Calculated properties

Task: estimate the r²SCAN result for the (10-11) surface of Ti2GaN in P63/mmc.
Answer: surface energy per unit area 2.01 J/m²